- LiAc4CuO8 (#65): r²SCAN absolute value of eQV_zz/h at the copper nucleus 56.2 MHz, maximum copper nuclear quadrupole resonance (NQR) frequency 28.1 MHz
- Ca2MgPd3Sn4 (#115): r²SCAN absolute value of eQV_zz/h at the magnesium nucleus 1.18 MHz, maximum magnesium nuclear quadrupole resonance (NQR) frequency 0.355 MHz
- Sr2Ca(BO3)2 (#12): r²SCAN absolute value of eQV_zz/h at the calcium nucleus 2.71 MHz, maximum calcium nuclear quadrupole resonance (NQR) frequency 0.576 MHz, B-site V_zz 2.69 ×10²¹ V/m², EFG asymmetry (B) 0.09, absolute value of eQV_zz/h at the boron nucleus 2.64 MHz, maximum boron nuclear quadrupole resonance (NQR) frequency 1.32 MHz
- SrEuMgWO6 (#216): r²SCAN absolute value of eQV_zz/h at the oxygen nucleus 0.280 MHz, maximum oxygen nuclear quadrupole resonance (NQR) frequency 0.077 MHz
- aluminum fluoride oxide (#59): r2SCAN+rVV10 absolute value of eQV_zz/h at the oxygen nucleus 1.37 MHz, maximum oxygen nuclear quadrupole resonance (NQR) frequency 0.411 MHz, F-site V_zz 7.78 ×10²¹ V/m², EFG asymmetry (F) 0.81
- Y5Ge2Bi (#140): r²SCAN absolute value of eQV_zz/h at the bismuth nucleus 22.4 MHz, maximum bismuth nuclear quadrupole resonance (NQR) frequency 3.74 MHz
- CaLuCuSeS2 (#63): r²SCAN absolute value of eQV_zz/h at the lutetium nucleus 699 MHz, maximum lutetium nuclear quadrupole resonance (NQR) frequency 148 MHz, Cu-site V_zz 2.47 ×10²¹ V/m², EFG asymmetry (Cu) 0.45, absolute value of eQV_zz/h at the copper nucleus 13.2 MHz, maximum copper nuclear quadrupole resonance (NQR) frequency 6.80 MHz
- BaIn2Sn6 (Immm): r²SCAN absolute value of eQV_zz/h at the indium nucleus 56.6 MHz, maximum indium nuclear quadrupole resonance (NQR) frequency 9.14 MHz